Calculated properties

Task: estimate the MACE-MPA-0+D3(BJ) (machine-learned potential) result for Mg2SnSiN4 [I-4].
Answer: bulk modulus K 147 GPa

Task: estimate the MACE-MPA-0 (machine-learned potential) result for hexagonal RhCo5 [P-62m, No. 189].
Answer: bulk modulus K 202 GPa

Q: What does PET-MAD-S 1.6 (machine-learned potential) give for orthorhombic Ti3Nb2VGeSi2 [Amm2, No. 38]?
A: The bulk modulus K is 162 GPa.

Q: What does MACE-MPA-0 (machine-learned potential) give for tetragonal LuHfIn [P4/nmm, No. 129]?
A: The bulk modulus K is 82 GPa.